Formula  Space group  Theory  net spin moment [μB per atom]
tetragonal lutetium nickel germanide (LuNi2Ge2)  I4/mmm, tetragonal  PBE  0.00